compound & system & method & remark & Hf 4f7/2 CLS relative to the substrate component [eV] \\
\hline
hydroxylated monoclinic HfO2(-111), with 2.3 terminal OH and 2.3 bridging OH per nm² & surface Hf atom (bonded to 6 O, and to N of the adsorbate; 1.7 Å below the adsorbate-free surface's top heavy atom) beside intact adsorbed NH, coverage 0.76 per nm² & PBEsol ΔSCF on r2SCAN+rVV10 geometries & its lab check passed, but had no case like this; less sure for a transition metal in a compound & -0.09 \\